Computed values

At the r2SCAN+rVV10 level, Fe on the Al site (Fe_Al) in AlSb (space group F-43m) (1 out of 27) (remark: doubtful) shows a substitution energy of 1.89 eV.
According to optPBE-vdW, Hg on the Cd site (Hg_Cd) (next to 4 Te) in Cd2PbSTe2 (space group P3m1) (1 out of 8) has a substitution energy of 0.77 eV.